Calculated properties

crystal; space group; theory; result
AlGa2Pt2; P-3m1, no. 164; DFT (r2SCAN); "Vzz(Ga) -7.91 ×10²¹ V/m²; electric field gradient asymmetry η at the gallium nucleus 0.00; magnitude of e²qQ/h at the Ga site 32.7 MHz; position of the highest-frequency peak in the gallium NQR spectrum 16.4 MHz; Vzz(Al) 4.59 ×10²¹ V/m²; electric field gradient asymmetry η at the aluminum nucleus 0.00"
Mo3RbTe3; P6_3/m, no. 176; r2SCAN+rVV10; "Vzz(Rb) 1.92 ×10²¹ V/m²; electric field gradient asymmetry η at the rubidium nucleus 0.00; magnitude of e²qQ/h at the Rb site 6.21 MHz; position of the highest-frequency peak in the rubidium NQR spectrum 3.10 MHz; Vzz(Mo) -6.89 ×10²¹ V/m²; electric field gradient asymmetry η at the molybdenum nucleus 0.44"
In3PdCa3Ge2; P-62m, no. 189; DFT (r2SCAN); "Vzz(Ca) -0.64 ×10²¹ V/m²; electric field gradient asymmetry η at the calcium nucleus 0.72; magnitude of e²qQ/h at the Ca site 0.636 MHz; position of the highest-frequency peak in the calcium NQR spectrum 0.129 MHz; Vzz(Pd) 4.10 ×10²¹ V/m²; electric field gradient asymmetry η at the palladium nucleus 0.00"
TlCs3O2; Pmmn, no. 59; r2SCAN+rVV10; "Vzz(Tl) 69.2 ×10²¹ V/m²; electric field gradient asymmetry η at the thallium nucleus 0.36; Vzz(O) 5.06 ×10²¹ V/m²; electric field gradient asymmetry η at the oxygen nucleus 0.70; magnitude of e²qQ/h at the O site 3.13 MHz; position of the highest-frequency peak in the oxygen NQR spectrum 0.870 MHz"
Co3ScC; Pm-3m, no. 221; DFT (r2SCAN); "Vzz(Sc) 0.00 ×10²¹ V/m²; Vzz(Co) -3.65 ×10²¹ V/m²; electric field gradient asymmetry η at the cobalt nucleus 0.00; magnitude of e²qQ/h at the Co site 37.0 MHz; position of the highest-frequency peak in the cobalt NQR spectrum 7.94 MHz; Vzz(C) 0.00 ×10²¹ V/m²"
Cs3SbS4; Pnma, no. 62; r2SCAN+rVV10; "Vzz(Sb) -2.15 ×10²¹ V/m²; electric field gradient asymmetry η at the antimony nucleus 0.77; magnitude of e²qQ/h at the Sb site 28.2 MHz; position of the highest-frequency peak in the antimony NQR spectrum 7.75 MHz"
Sn2Ag2Ca2Sr; R-3m, no. 166; DFT (r2SCAN); "Vzz(Sr) -0.53 ×10²¹ V/m²; electric field gradient asymmetry η at the strontium nucleus 0.00; magnitude of e²qQ/h at the Sr site 3.89 MHz; position of the highest-frequency peak in the strontium NQR spectrum 0.648 MHz; Vzz(Ca) 0.71 ×10²¹ V/m²; electric field gradient asymmetry η at the calcium nucleus 0.00"
CaAgNaBr4; Imma, no. 74; r2SCAN+rVV10; "Vzz(Na) 0.30 ×10²¹ V/m²; electric field gradient asymmetry η at the sodium nucleus 0.43; magnitude of e²qQ/h at the Na site 0.750 MHz; position of the highest-frequency peak in the sodium NQR spectrum 0.386 MHz; Vzz(Ag) -3.39 ×10²¹ V/m²; electric field gradient asymmetry η at the silver nucleus 0.56"